First-principles data

With r2SCAN, we obtain for NaLiPd2 (space group Imm2) a mean atomic volume of 15.5 Å³ per atom.
With r2SCAN, we obtain for HfVInC (space group P-6m2) a formation energy per atom of -0.56 eV/atom.
Calculations on Te2SeO7 (space group Pmn21) with r²SCAN+D4 yield an E_exf per unit area of 40.3 meV/Å² and an exfoliation energy per unit area without the van der Waals term of 26.8 meV/Å².
With HSE06, we obtain for NHF6 (space group I-42m) a theoretical VBM–CBM gap of 5.90 eV.
Calculations on Na2(OH)Br (space group P21/m) with the Bethe-Salpeter equation (on r²SCAN's bands) yield a total oscillator strength per unit volume of the lowest-energy bright exciton of 1.93 per nm³, a lowest bright exciton oscillator strength for optimally polarised light of 5.8 per nm³, a BSE binding energy of the lowest singlet exciton of 0.756 eV and a first bright exciton energy above S1 of 0.000 meV.
With r²SCAN+rVV10, we obtain for galena (PbS) (space group Fm-3m) a static dielectric constant ε0 of 194.2. In experiments on it, the static permittivity is 172 (300 K, low frequency).
With GW (G0W0 from r²SCAN), we obtain for rubidium gold bromide (Rb4Au3Br) (space group Im-3m) (start: r²SCAN) a theoretical VBM–CBM gap of 2.76 eV.
With r2SCAN, we obtain for CsCl-type LiAg a formation energy per atom of -0.16 eV/atom.
With r2SCAN, we obtain for ZnGaON (space group Pmc21) a mean atomic volume of 11.7 Å³ per atom.
Calculations on Na3TlF6 (space group P21/c) with r2SCAN yield a density of 4.64 g cm⁻³, an energy above the convex hull of competing phases of 7 meV per atom and an E_coh of 3.67 eV/atom.
With DD-r²SCANH with spin-orbit coupling, we obtain for Tl2WO3(TeO3) (space group R3m) a theoretical VBM–CBM gap of 3.90 eV.
Calculations on RhSi3As3 (space group Cm) with r²SCAN+rVV10 yield a theoretical VBM–CBM gap of 0.84 eV.
Calculations on Hf2V2AlC2N (space group P63/mmc) with r²SCAN, from the Fermi surface yield a ⟨ħω_p⟩ of 1.29 eV.
With r2SCAN, we obtain for strontium calcium silicide (SrCaSi) (space group P4/nmm) a theoretical Kane energy EP of the lowest direct interband transition of 0.63 eV and a theoretical blueshift of the optical absorption onset from the electronic band gap of 0.13 eV.
With PBEsol, we obtain for yttrium palladium hydride (YPd3H) (space group P63/mmc) an e-ph-limited resistivity at room temperature, minimised over current direction of 5.00 uOhm cm, a ratio of the resistivity along the least conductive direction to that along the most conductive of 5.54, a phonon-limited electrical resistivity at 77 K from the Ziman formula of 1.86 uOhm cm, a relative temperature coefficient of the electron-phonon resistivity, d(ln ρ)/dT, at room temperature of 0.373 % per K, a τ_Drude(300 K) of 33.9 fs and a DFT-PBEsol intraband plasma frequency of 3.62 eV.
Calculations on Pd3Be2 (space group I4/mmm) with r2SCAN yield a formation energy per atom of -0.55 eV/atom.
Calculations on quartz-type boron arsenate (space group P3121) with r2SCAN yield a formation energy per atom of -1.79 eV/atom.
Calculations on copper aluminum silicide (CuAlSi) (space group F-43m) with LDA yield a formation energy per atom of -0.14 eV/atom.
With r2SCAN, we obtain for scandium iridium boride (ScIr2B2) (space group P31) a formation energy per atom of -0.65 eV/atom.
With PBE, we obtain for Be2SiS4 (space group I-42m) (compare: mixture) a V_atom (PBE) of 17.27 Å³ per atom and a GGA-PBE formation energy E_form of -0.844 eV/atom.
With r²SCAN+rVV10, we obtain for indium gallium chloride (InGaCl6) (space group P312) a theoretical VBM–CBM gap of 4.19 eV.
With r²SCAN+rVV10, we obtain for Li4Al3Si3O12Cl (space group P-43n) a theoretical Eg (direct) of 6.02 eV.
Calculations on intermetallic Li7Sr2Pt (space group R3m) with r2SCAN yield a mean atomic volume of 24.7 Å³ per atom.
Calculations on CeNiAsN (space group P4/nmm) with r2SCAN yield a density of 7.33 g cm⁻³, an energy above the convex hull of competing phases of -60 meV per atom, an E_coh of 5.21 eV/atom and an electronic DOS g(EF) of 0.56 per eV per atom.
Calculations on NH4Cl3 (space group Pnma) with optB86b-vdW yield a formation energy per atom of -0.57 eV/atom.
With r2SCAN, we obtain for rubidium dibromoiodate (RbIBr2) (space group R-3m) a high-frequency dielectric constant ε∞ (r2SCAN) of 3.73.
With r²SCAN+rVV10, we obtain for Na5Li2P5O16 (space group C2/c) (remark: without LO-TO splitting) a highest phonon wavenumber at q = 0 (without LO–TO splitting) of 1308 cm⁻¹.
Calculations on LiAlGeO4 (space group P6422) with r²SCAN+rVV10 yield a formation energy per atom of -2.48 eV/atom.
Calculations on intermetallic Mg3PdAl5 (space group P-62m) with r2SCAN yield a density of 3.26 g cm⁻³, an energy above the convex hull of competing phases of 60 meV per atom, an E_coh of 3.24 eV/atom and an electronic DOS g(EF) of 0.24 per eV per atom.
Calculations on 2H-CuAlO2 (space group P63/mmc) with HSE06 yield a theoretical VBM–CBM gap of 3.48 eV.
With PBEsol, we obtain for La3AcSb2 (space group P-4m2) a formation energy per atom of -0.81 eV/atom.
Calculations on lithium hexafluorophosphate (LiPF6) (space group R-3) with r²SCAN+rVV10 yield a lowest zone-centre optical mode frequency of 42 cm⁻¹ and a maximum phonon frequency ω_max at Γ (with NAC) of 956 cm⁻¹.